Calculated properties

compound	space group	method	volume [Å³/atom]
Mo1 Re1 S2 Se2	P3m1, no. 156	PBE+D3(BJ)	18.1